First-principles data

Calculations on an O atom (bonded to 2 In, 1 Ga and 1 Zn; 2.31 Å from the defect) at interstitial H (charge +1; as a hydroxyl; nearest metals Zn at 2.4 Å, Ga at 2.5 Å, In at 2.8 Å, In at 2.9 Å and Zn at 2.9 Å) in InGaZnO4 (amorphous) with r2SCAN (remark: such values missed their lab check; a learned potential made the glass; includes a lasting rearrangement of the glass) yield a ¹⁷O QCC (C_Q) of -3.46 MHz and an electric-field-gradient (EFG) asymmetry η of 0.86.
With r2SCAN, we obtain for an O atom (bonded to 1 In, 1 Ga and 1 Zn; 1.88 Å from the defect) at interstitial H (charge -1; as a hydroxyl; nearest metals Zn at 2.2 Å, In at 2.4 Å, In at 2.6 Å, Ga at 2.7 Å and Zn at 3.2 Å) in a-InGaZnO (In:Ga:Zn = 4:1:1) (remark: such values missed their lab check; a learned potential made the glass; the structure isn't a minimum in HSE06; metals trap two of the electrons, and in HSE06 such forms are almost never as stable as charge +1; includes a lasting rearrangement of the glass) a ¹⁷O QCC (C_Q) of 5.42 MHz and an electric-field-gradient (EFG) asymmetry η of 0.32.
With r2SCAN, we obtain for an O atom (bonded to 3 Ga; 3.92 Å from the defect) at an O vacancy holding one H (charge +1; as H on metal; the missing O was bonded to 3 Ga; nearest metals Ga at 1.7 Å, Ga at 2.0 Å, Ga at 2.0 Å, Ga at 2.9 Å and Ga at 3.1 Å) in Ga2O3 (amorphous) (remark: such values missed their lab check; a learned potential made the glass) a ¹⁷O QCC (C_Q) of 6.12 MHz and an electric-field-gradient (EFG) asymmetry η of 0.19.
With HSE06 on r²SCAN geometries, we obtain for an O atom (bonded to 2 In, 1 Ga and 1 Zn; 3.61 Å from the defect) at interstitial H (charge -1; as H on metal; nearest metals In at 1.7 Å, Ga at 1.9 Å, Zn at 2.9 Å, Ga at 3.0 Å and Ga at 3.2 Å) in a-InGaZnO (In:Ga:Zn = 3:1:2) (remark: such values missed their lab check; a learned potential made the glass; usually not the lowest form at this charge) a ¹⁷O QCC (C_Q) of 3.21 MHz.
Calculations on an O atom (bonded to 1 Ga and 3 Zn; 3.37 Å from the defect) at interstitial H (charge -1; as H on metal; nearest metals Zn at 1.6 Å, Zn at 2.7 Å, Zn at 2.8 Å, Zn at 3.0 Å and Zn at 3.2 Å) in amorphous Ga-Zn oxide (Ga:Zn = 1:5) with r2SCAN (remark: such values missed their lab check; a learned potential made the glass; usually not the lowest form at this charge; includes a lasting rearrangement of the glass) yield a ¹⁷O QCC (C_Q) of -2.76 MHz and an electric-field-gradient (EFG) asymmetry η of 0.20.
With LAK on r²SCAN geometries, we obtain for an O atom (bonded to 2 In and 1 Ga; 2.87 Å from the defect) at an O vacancy holding one H (charge -1; as H on metal; the missing O was bonded to 1 In, 1 Ga and 2 Zn; nearest metals In at 1.9 Å, Ga at 1.9 Å, Zn at 2.4 Å, Zn at 2.4 Å and Zn at 3.4 Å) in a-InGaZnO (In:Ga:Zn = 2:1:3) (remark: such values missed their lab check; a learned potential made the glass; it may ionize in a larger cell; metals trap two of the electrons, and in HSE06 such forms are almost never as stable as charge +1) a ¹⁷O QCC (C_Q) of 4.10 MHz.
With r2SCAN, we obtain for an O atom (bonded to 1 In and 2 Ga; 3.10 Å from the defect) at interstitial H (charge +1; as a hydroxyl; nearest metals In at 2.8 Å, Ga at 2.9 Å, In at 2.9 Å, In at 3.1 Å and In at 3.1 Å) in a-In-Ga-O (cation ratio In:Ga = 3:1) (remark: such values missed their lab check; a learned potential made the glass; includes a lasting rearrangement of the glass) a ¹⁷O QCC (C_Q) of 5.42 MHz and an electric-field-gradient (EFG) asymmetry η of 0.53.
Calculations on an O atom (bonded to 1 In and 2 Ga at 1.82 to 2.16 Å) in a-In-Ga-O (cation ratio In:Ga = 1:5) (defect-free, quenched sample 2) with HSE06 on r²SCAN geometries (remark: such values missed their lab check; a learned potential made the glass) yield a ¹⁷O QCC (C_Q) of 6.26 MHz.
Calculations on an O atom (bonded to 2 Ga and 1 Zn; 2.35 Å from the defect) at interstitial H (charge +1; as a hydroxyl; nearest metals Ga at 2.4 Å, Zn at 2.5 Å, Zn at 2.8 Å, Zn at 2.9 Å and Zn at 2.9 Å) in a-InGaZnO (In:Ga:Zn = 1:3:2) with HSE06 on r²SCAN geometries (remark: such values missed their lab check; a learned potential made the glass) yield a ¹⁷O QCC (C_Q) of 4.49 MHz.
Calculations on an O atom (bonded to 4 Zn; 3.31 Å from the defect) at an O vacancy (charge 0; the missing O was bonded to 1 Ga and 2 Zn; nearest metals Ga at 1.5 Å, Zn at 1.6 Å, Zn at 1.7 Å, Zn at 3.2 Å and Ga at 3.3 Å) in amorphous In-Ga-Zn oxide (In:Ga:Zn = 1:1:2) with HSE06 on r²SCAN geometries (remark: such values missed their lab check; a learned potential made the glass) yield a ¹⁷O QCC (C_Q) of -1.62 MHz.
Calculations on an O atom (bonded to 2 In and 1 Ga; 2.43 Å from the defect) at an O vacancy holding one H (charge +1; as H on metal; the missing O was bonded to 2 In and 1 Ga; nearest metals Ga at 1.7 Å, In at 2.1 Å, In at 2.8 Å, Ga at 3.1 Å and Ga at 3.2 Å) in a-In-Ga-O (cation ratio In:Ga = 1:1) with r2SCAN (remark: such values missed their lab check; a learned potential made the glass) yield a ¹⁷O QCC (C_Q) of 6.28 MHz and an electric-field-gradient (EFG) asymmetry η of 0.26.
Calculations on an O atom (bonded to 2 In, 1 Ga and 1 Zn; 3.85 Å from the defect) at an O vacancy holding two H (charge 0; as two H on metals; the missing O was bonded to 2 In, 1 Ga and 1 Zn; nearest metals Zn at 1.9 Å, Ga at 2.1 Å, In at 2.5 Å, In at 3.1 Å and In at 3.6 Å) in a-InGaZnO (In:Ga:Zn = 3:2:1) with HSE06 on r²SCAN geometries (remark: such values missed their lab check; a learned potential made the glass) yield a ¹⁷O QCC (C_Q) of -3.11 MHz.